Calculated properties

Within optB88-vdW//rev-vdW-DF2, the surface reaction Al(C₂H₅)₃(ads) + ScCl₃(ads) → Al(C₂H₅)₃Cl(ads) + ScCl₂(ads) on Al/Sc-terminated Al₃Sc(111) (remark: this method puts whole depositions too far uphill) is found to have a reaction energy (each species adsorbed separately) of 1.09 eV.
the gas-phase conversion of Ir(CH₂CHCH₂)(CO)₃ to Ir(CH₃O)(CO)₃ via protonolysis by CH₃OH with release of CH₃CHCH₂ was studied in r2SCAN-D4//ωB97X-D3(BJ) (remark: the same calculation in ωB97M-V missed its lab check on activation energies), where its activation enthalpy at 298 K (from separated reactants, singlet path) equals 46.2 kJ/mol.